Calculated properties

| formula | symmetry | system | functional | remark | result |
|---|---|---|---|---|---|
| amorphous In-Ga oxide (In:Ga = 2:1) | - | O atom (bonded to 4 In at 2.11 to 2.43 Å), defect-free, quenched sample 7 | HSE06 on r²SCAN geometries | such values missed their lab check; a learned potential made the glass | nuclear quadrupole coupling constant C_Q of ¹⁷O 2.92 MHz |
| osmium (Os) | P6$_{3}$/mmc, hexagonal | freestanding 1.08-nm-thick (0001)-oriented thin film, 5 atomic layers, with 7.7 Cl atoms/nm² adsorbed in an ordered layer on the top face | r²SCAN | not checked against measurements; the adsorbed atoms are so close that they probably repel and overlap | adsorption energy per Cl atom relative to ½ Cl$_{2}$ (negative = bound, no ZPE) -1.60 eV |
| the reaction IrF6* → IrF5* + F* on Al/Ir-terminated IrAl(110) precovered with 3.9 C2H5 per nm² | - | 1.02 nm² cell | harmonic transition-state theory on r²SCAN+rVV10//rev-vdW-DF2 | the same calculation in rev-vdW-DF2 missed its lab check on clean surfaces' barriers; may be too fast, as any rise to the separated fragments isn't counted | log10 of the forward rate coefficient in s⁻¹ at 200 °C 12.5; log10 of the forward rate coefficient in s⁻¹ at 300 °C 12.5; log10 of the forward rate coefficient in s⁻¹ at 400 °C 12.5; log10 of the probability of reaction per impinging gas molecule at 300 °C, provided the layer does not block it 0.0 |
| fluorine-doped cubic SrTiO$_{3}$ (space group Pm-3m), 1.23% O-site substitution, 6.2×10²⁰ cm⁻³ | - | periodic array of neutral dopants, at the undoped r2SCAN lattice, no spin-orbit coupling | r²SCAN | not checked against measurements; forms that distort the whole host were lower | height of the Fermi level above the conduction band bottom 0.110 eV |
| AlN(0001), with three F for every four top Al atoms | - | surface Al atom (bonded to 3 N and F; 1.8 Å below the adsorbate-free surface's top heavy atom) beside intact adsorbed pyridine, coverage 1.00 per nm² | r²SCAN ΔSCF on r²SCAN+rVV10 geometries | its lab check passed, but had no case like this; the slab has an unscreened polarization field; a bond of the surface opens | final-state component of the Al 2p3/2 CLS (referenced to the substrate line) 0.29 eV |
| monoclinic hafnium oxide | - | sulfur dopant on an oxygen site paired with a magnesium dopant on a hafnium site, charge +1, spin 1/2, on the O site with 3 Hf at a mean 2.08 Å, about C1 symmetry, nucleus: Mg with 6 O at 2.00 to 2.47 Å and 1 S at 2.43 Å, part of the defect, 2.43 Å from the atom with the most spin | HSE06 | this charge is never the stable one; the isotropic part lacks core polarization | ²⁵Mg isotropic hyperfine coupling constant 1.16 MHz; axial component b of the ²⁵Mg hyperfine tensor (A$_{∥}$ = A$_{iso}$ + 2b) -0.17 MHz |
| 4H-SiC(000-1):H (1 H per top C) | - | etch step (*Si)3CH + H(g) → (*Si)2CH2 + *Si• (H• breaking the C-Si back bond, from the C side), 0.98 nm² cell | HSE06-D3(BJ)//r²SCAN+rVV10 with a ωB97M-V cluster correction | r2SCAN+rVV10 missed its lab check on barriers; a lower path may exist; on the hexagonally stacked one of this polytype's two terraces; semilocal DFT tends to lower or remove radicals' barriers | activation barrier relative to the adsorbed reactants 1.29 eV; E(TS) − E(separated reactants) 1.33 eV; reverse barrier 0.74 eV; overall activation barrier ΔE‡ (largest uphill difference between any state and a subsequent one) 1.33 eV |
| rutile titanium dioxide | - | rhodium dopant on a titanium site, charge +1, spin 1, about Cs symmetry, nucleus: Ti with 6 O at 1.92 to 2.04 Å, 2.99 Å from the atom with the most spin, mean of 2 alike | HSE06 | not checked against measurements | e²qQ/h of ⁴⁷Ti -21.9 MHz; asymmetry parameter η 0.30 |
| Si(OEt)4 adsorbed on a free monolayer of WSe2 | - | coverage 0.66 per nm², intact | r²SCAN+rVV10 | - | surface distortion energy 0.00 eV; deformation energy of the adsorbate 0.09 eV; ΔE$_{int}$ of the deformed adsorbate and slab -0.79 eV; E$_{c}$^nl contribution to E$_{ads}$ -0.60 eV |
| aluminum fluoride (AlF$_{3}$) | - | F PKA, α-AlF3 structure, bonded to 2 Al, 176-atom cell at 0 K, kicked about 3° off [0001], 54° from pointing at a bonded neighbour, on a line that passes 0.8 Å from the F atom 4.1 Å ahead, one trajectory after a recoil of 15.7 eV | HSE06 on r²SCAN geometries | not checked against measurements | highest potential energy of any trajectory frame, referenced to the ideal crystal 11.90 eV |
| substitutional Mg on the W sublattice at the (211) twin boundary in C11b WSi$_{2}$ | - | most stable site, one solute atom per 0.85 nm² | r²SCAN | - | nearest Si neighbour distance from the Mg solute 2.57 angstrom; nearest W neighbour distance from the Mg solute 2.94 angstrom; Mg solute charge from Bader analysis 1.62 e; Voronoi cell volume of the Mg solute 16.1 Å^3 |
| platinum adatom on gold (111) | - | - | transition-state theory on RPBE with r²SCAN+rVV10's prefactor | the same calculation in r2SCAN+rVV10 missed its lab check on barriers; only a scale, as the barrier is under 3 kT | site-to-site jump frequency per path along the easiest direction at 400 °C 2e+11 s⁻¹ |
| β-Si3N4(0001) with 6.0 NH2 and 6.0 NH per nm² | - | etch step (*N)2(*NH)SiCl + HCl(g) + H2O(g) → (*N)(*NH)SiCl2 + *NH + H2O(g) (HCl breaking the Si-N back bond (to *N), with H2O as the proton's relay), 1.50 nm² cell | HSE06-D3(BJ)//r²SCAN+rVV10 | r2SCAN+rVV10 missed its lab check on barriers; a higher saddle may lie on the way | E(TS) − E(separated reactants) 1.46 eV; reverse barrier from an intermediate 0.28 eV |
| initially clean Al(111) with 3.6 F atoms added per nm² | - | recoil ejection of AlF from the surface, kick along the outward normal to the group AlF as a whole with ligands that it shared with its neighbours, which has 8 Al-Al and 1 F-Al bonds to the surface and whose Al lies 3.72 Å below the highest atom, 0.83 nm² cell at 0 K, one trajectory after a recoil of 4.942 eV | r²SCAN molecular dynamics | - | AlF height at 155.97 fs relative to its initial position 3.51 angstrom; AlF height at 208.27 fs relative to its initial position 4.01 angstrom |
| amorphous InGaZnO_x (In/Ga/Zn molar ratio 4/1/1) | - | O atom (bonded to 2 In, 1 Ga and 1 Zn at 1.97 to 2.26 Å), defect-free, quenched sample 7 | HSE06 on r²SCAN geometries | such values missed their lab check; a learned potential made the glass | nuclear quadrupole coupling constant C_Q of ¹⁷O 3.11 MHz |
| an O vacancy near the interface of Al2SiO5 on GaN(0001) | - | 3.0 Å into the amorphous Al2SiO5 from interface 1, the Ga face, (0001), of GaN against Al2SiO5, at a site bonded to 1 Al + 1 Si | r²SCAN | one site in one model; a metastable level in HSE06; the same calculation in HSE06 missed its lab check | thermodynamic charge-state transition energy (+1/0) from the valence band top of GaN 1.03 eV |
| one N atom on free-standing graphene with a six-atom hole (one ring) | - | - | r²SCAN+rVV10 | r2SCAN+rVV10 missed the one such barrier measured; the atom falls into the opening, which then holds it; leaving the opening costs more | permeation barrier across the sheet relative to the landing site 0.00 eV |
| hydrogen-terminated Ge(110) surface | - | reaction GeCl4(g) + H* → GeCl3* + HCl(g) (exchange with a surface group; the two bonds swap partners) at a surface Ge atom, 1.36 nm² cell | r²SCAN+rVV10 | - | ΔZPE‡ (transition state minus adsorbed state) -0.09 eV; change in the transition-state energy on including ZPE, versus separated reactants -0.08 eV; zero-point energy correction to the adsorption energy before reaction 0.01 eV; difference in zero-point energy between the separated products and the separated reactants (products minus reactants) -0.04 eV |
| monoclinic ZrO2 | P21/c | Si on Zr's site next to a vacancy of O, charge +1, spin 1/2, on the O site with 3 Zr at a mean 2.09 Å, about C1 symmetry, nucleus: Zr with 6 O at 2.04 to 2.35 Å, 3.82 Å from the atom with the most spin | DD-PBE0 on HSE06 geometries | hardly checked against measurements for such a metal; this charge is never the stable one; the orbital term is left out, and may be large; the isotropic part lacks core polarization | axial hyperfine parameter b of ⁹¹Zr (defined by A∥ = a + 2b) -12.2 MHz |
| HZO (HfZrO$_{4}$) | Pc, monoclinic | tungsten dopant on a hafnium site, polar orthorhombic phase, Hf and Zr in alternate (001) planes, charge -2, spin 1, about C1 symmetry, nucleus: O with 2 Zr at 2.12 to 2.24 Å, 1 W at 2.18 Å and 1 Hf at 2.24 Å, 2.18 Å from the atom with the most spin | PBEsol on HSE06 geometries | this charge is never the stable one | isotropic hyperfine parameter a for ¹⁷O -3.31 MHz; electron–nuclear dipolar coupling constant T for ¹⁷O (A∥ = A$_{iso}$ + 2T) 2.32 MHz; local spin population from Voronoi analysis 0.082 electrons |
| non-crystalline Ga-Zn oxide of metal composition Ga:Zn = 1:2 | - | H atom (of a hydroxyl; nearest O at 0.972 and 1.85 Å; its O has Zn at 1.87 Å (which has 4 O), Zn at 1.93 Å (4 O)) at interstitial H (charge +1; as a hydroxyl; nearest metals Zn at 2.4 Å, Zn at 2.5 Å, Ga at 2.6 Å, Zn at 2.7 Å and Ga at 3.4 Å) | HSE06 on r²SCAN geometries | such values missed their lab check, which had only other elements; a learned potential made the glass; includes a lasting rearrangement of the glass | ²H quadrupole coupling C_Q (eQV_zz/h) 0.268 MHz; electric field gradient asymmetry parameter 0.06 |
| amorphous Ni$_{50}$Zr$_{50}$ with one added Na atom | - | relaxed from the largest voids, mean over sites | RPBE on r²SCAN geometries | the same calculation in r2SCAN missed its lab check; a learned potential made the glass; other atoms move most in some hops; single hops understate the barrier to diffusion | minimum single-hop barrier 0.95 eV |
| Rh dopant at the coincident-lattice interphase boundary between Cu(111) and body-centred cubic Ta(110) | - | one solute atom per 0.78 nm², matched at 14:10 surface cells, rotated by 10.2°, Ta strained by 3.1% and -2.7% | RPBE | the same calculation in r2SCAN missed its lab check; an idealized interface, with no sites tried inside the Ta; the conductor would break within itself first | free-surface minus interface segregation energy per solute atom (Rice-Wang, negative = embrittling), with the solute on the Cu fracture surface 0.97 eV |
| adsorbed CHCHCC on Si/Ti-terminated Ti$_{5}$Si$_{3}$(0001) | - | - | rev-vdW-DF2 | the program warned about an electronic state | q$_{Bader}$(ads) -2.67 e; work-function difference between the surface with and without the adsorbate, one adsorbate per 1.44 nm² -0.06 eV; highest-frequency harmonic mode of the adsorbate 3042 1/cm |
| nickel (Ni) | Fm-3m, cubic | freestanding 1.84-nm-thick (110)-oriented thin film, 15 atomic layers, 300 K, current along [001] | r²SCAN on rescaled PBEsol geometries | not checked against measurements | ballistic conductance per unit width for a Fermi level shift of -0.2 eV 29.1 G₀/nm; ballistic conductance per unit width for a Fermi level shift of -0.1 eV 30.2 G₀/nm; ballistic conductance per unit width for a Fermi level shift of +0.1 eV 30.2 G₀/nm; ballistic conductance per unit width for a Fermi level shift of +0.2 eV 29.9 G₀/nm |
| bare GaN (10-10) substrate | - | surface Ga atom (bonded to 3 N, and to C of the adsorbate; 0.2 Å above the adsorbate-free surface's top heavy atom) beside reacted Pt(MeCp)Me3 (split into C8H13Pt (on Ga and N) and CH3 (on Ga)), coverage 1.01 per nm² | HSE06 ΔSCF on r²SCAN+rVV10 geometries | its lab check passed, but had no case like this; its calibration, in a metal, may not carry over; other products may be lower | Ga 2p3/2 binding energy (referenced to the vacuum level of the adsorbate-free surface, calibrated to one measured line) 1121.46 eV |
| CH$_{3}$OH* dissociating to CH$_{3}$O* + H* on Ru(0001) at 3.1 Me-amd/nm² | - | 1.59 nm² cell, Me-amd: N,N'-dimethylacetamidinate | RPBE//rev-vdW-DF2 | - | reverse barrier height, E$_{b}$,rev, from products at infinite separation on the surface 0.94 eV; apparent activation energy relative to the gas-phase reactant 1.85 eV |
| [La(C$_{6}$H$_{6}$O$_{7}$)(H$_{2}$O)$_{7}$]⁺ in aqueous solution | - | capped square antiprismatic, singlet, ligand bound by 2 carboxyl O, protonated at alcohol O and carboxyl O; ligand, in any protonation state: citrate | ωB97M-V/SMD//B3LYP-D4 with no outer waters | - | Wiberg bond order, La–carboxyl O (minimum) 0.31; max WBI(La–O_carboxyl) 0.33; lowest La–OH2 Wiberg bond index 0.18; largest Wiberg index between lanthanum and any aqua ligand 0.25 |
| Si-terminated hexagonal MoSi$_{2}$(10-11) with subsurface interstitial O | - | the most weakly bound atom of an adsorbed layer of 5.6 O atoms/nm² (4 per cell), with the others left on the surface, most stable site up to 2.15 Å deep | rev-vdW-DF2 | - | maximum host-atom displacement induced by all O atoms in the cell 1.11 angstrom; energy needed to deform the host lattice to accommodate all O atoms in the cell 2.54 eV |
| amorphous Si$_{4}$O$_{5}$N$_{2}$ with one added Ti atom | - | Fermi level at mid-gap | DD-PBE0 on r²SCAN geometries | not checked against measurements; a learned potential made the glass; no lower charge was tried | most stable charge state 1 e |
| h-BN | P63/mmc | Si on B's site next to a vacancy of N, at the measured lattice, charge -1, spin 1/2, about C2 symmetry, nucleus: Si with 2 N at 1.85 to 1.86 Å and 2 B at 1.96 to 1.97 Å, part of the defect and with the most spin | r²SCAN on HSE06 geometries | the isotropic part lacks core polarization | ²⁹Si isotropic hf coupling (A$_{xx}$ + A$_{yy}$ + A$_{zz}$)/3 -50.3 MHz; axial component b of the ²⁹Si hyperfine tensor (A∥ = a + 2b) -46.6 MHz |
| (100) surface of Si$_{0.5}$Ge$_{0.5}$ in the 2×1 reconstruction with one H at each end of every dimer | - | etch step (*Ge)2(*SiH)Ge• + CCl4(g) → (*Ge)2(*SiH)GeCl + CCl3(g) (the dangling bond taking Cl from CCl4), 1.22 nm² cell | rev-vdW-DF2//r²SCAN+rVV10 | r2SCAN+rVV10 missed its lab check on barriers; one random arrangement of the alloy; semilocal DFT tends to lower or remove radicals' barriers | activation barrier relative to the adsorbed reactants 0.00 eV; E(TS) − E(separated reactants) -0.34 eV; energy barrier for the back reaction from the adsorbed product complex 0.66 eV; ΔE$_{overall}$ (maximum of later-state minus earlier-state energy, incl. desorption) 0.23 eV |